[rMS-RPBEl] MoPd6Al (P4/mmm), Ta incorporated on the Mo sublattice (Ta(Mo)), 1 in 4: electronic density of states near the Fermi level (within about 0.4 eV) = 0.511 states/eV per atom, spin polarization near the Fermi level = 30.42 %, net spin magnetization integrated over the cell = 3.24 μ_B, maximum spin magnetic moment on a single atom = 1.043 μ_B
[TASK] Pd8AgZn2 (Immm): electronic density of states near the Fermi level (within about 0.4 eV) = 0.802 states/eV per atom
[DFT (PBEsol)] LaRu2GeSi (I4mm), neutral La vacancy, 25-atom cell: electronic density of states near the Fermi level (within about 0.4 eV) = 0.539 states/eV per atom
[r2SCAN meta-GGA] CaFe2Al3 (Cmcm), neutral Al-on-Fe antisite (Al(Fe)), 24-atom cell: electronic density of states near the Fermi level (within about 0.4 eV) = 0.493 states/eV per atom, spin polarization near the Fermi level = -23.19 %, net spin magnetization integrated over the cell = 13.3 μ_B, maximum spin magnetic moment on a single atom = 2.323 μ_B
[HSE06 hybrid DFT] Ta3Si2 (P4/mbm), neutral Ta-on-Si antisite, 30-atom cell: electronic density of states near the Fermi level (within about 0.4 eV) = 0.398 states/eV per atom
[DFT (PBEsol)] Sc3Ir2NiSn3 (P-62m) (remark: doubtful): electronic density of states near the Fermi level (within about 0.4 eV) = 0.310 states/eV per atom
[r2SCAN meta-GGA] Ba2Zn2Al (C2/m): electronic density of states near the Fermi level (within about 0.4 eV) = 0.744 states/eV per atom
[DFT (PBEsol)] In4Ga2P3Sb3 (P1), neutral Ga vacancy (V(Ga)) (next to 3 P and 1 Sb), 36-atom cell: electronic density of states near the Fermi level (within about 0.4 eV) = 0.159 states/eV per atom
[DFT (PBEsol)] rhombohedral LaNiO3, Cr incorporated on the Ni sublattice (Cr(Ni)), 1 in 8: electronic density of states near the Fermi level (within about 0.4 eV) = 0.400 states/eV per atom, spin polarization near the Fermi level = 16.72 %, net spin magnetization integrated over the cell = 3.931 μ_B, maximum spin magnetic moment on a single atom = 1.800 μ_B
[r²SCAN+rVV10] TaIr (Pmma), Co incorporated on the Ir sublattice (Co(Ir)) (site 2 of 2), 1 in 12: electronic density of states near the Fermi level (within about 0.4 eV) = 0.746 states/eV per atom
[r²SCAN+rVV10] La2IrPt3Ga4 (P-4m2), neutral H interstitial, 30-atom cell: electronic density of states near the Fermi level (within about 0.4 eV) = 0.507 states/eV per atom
[DFT (PBEsol)] In3NPSb (Cm), neutral Sb vacancy (V(Sb)) (site 2 of 2), 36-atom cell: electronic density of states near the Fermi level (within about 0.4 eV) = 0.170 states/eV per atom
[vdW-DF] WFe4Zn (F-43m), Mn substituting for Fe, 1 in 16: electronic density of states near the Fermi level (within about 0.4 eV) = 0.862 states/eV per atom, spin polarization near the Fermi level = -2.80 %, net spin magnetization integrated over the cell = 24.6 μ_B, maximum spin magnetic moment on a single atom = 1.789 μ_B
[r2SCAN meta-GGA] Pt6AgSn (P4/mmm), Li substituting for Ag, 1 in 4: electronic density of states near the Fermi level (within about 0.4 eV) = 0.782 states/eV per atom
[r²SCAN+rVV10] Hf3FePt12 (P4/mmm), neutral Hf vacancy (V(Hf)) (site 1 of 2), 32-atom cell: electronic density of states near the Fermi level (within about 0.4 eV) = 0.581 states/eV per atom, spin polarization near the Fermi level = -9.67 %, net spin magnetization integrated over the cell = 10.2 μ_B, maximum spin magnetic moment on a single atom = 3.701 μ_B
[r²SCAN+SOC] Ni2In2Bi (P3m1), Pb incorporated on the Bi sublattice (Pb(Bi)), 1 in 6: electronic density of states near the Fermi level (within about 0.4 eV) = 0.476 states/eV per atom
[DFT (PBEsol)] D022 TaAl3, La incorporated on the Ta sublattice (La(Ta)), 1 in 9: electronic density of states near the Fermi level (within about 0.4 eV) = 0.238 states/eV per atom
[MGGAC] Nb2Rh3Ni3 (Pmmm), neutral Ni-on-Rh antisite (Ni(Rh)) (site 1 of 3), 32-atom cell: electronic density of states near the Fermi level (within about 0.4 eV) = 0.541 states/eV per atom
[DFT-LDA] HfNiAl5 (P4/mmm), Zr substituting for Hf, 1 in 4: electronic density of states near the Fermi level (within about 0.4 eV) = 0.385 states/eV per atom
[DFT (PBEsol)] Cs2NbCl4I2 (I4/mmm), neutral Nb vacancy (V(Nb)), 36-atom cell: electronic density of states near the Fermi level (within about 0.4 eV) = 0.621 states/eV per atom
[r²SCAN+rVV10] Hf5S3Se5Te2 (P3m1): electronic density of states near the Fermi level (within about 0.4 eV) = 0.200 states/eV per atom
[BLYP] tetragonal rutile VO2: electronic density of states near the Fermi level (within about 0.4 eV) = 0.529 states/eV per atom, spin polarization near the Fermi level = 90.58 %, maximum spin magnetic moment on a single atom = 0.840 μ_B
[DFT (PBEsol)] ordered Sn0.5Ge0.25Si0.25 (Pm): electronic density of states near the Fermi level (within about 0.4 eV) = 0.096 states/eV per atom
[DFT (PBEsol)] RhPtSi (F-43m), Fe incorporated on the Pt sublattice (Fe(Pt)), 1 in 8: electronic density of states near the Fermi level (within about 0.4 eV) = 0.461 states/eV per atom, spin polarization near the Fermi level = -29.37 %, net spin magnetization integrated over the cell = 2.235 μ_B, maximum spin magnetic moment on a single atom = 2.218 μ_B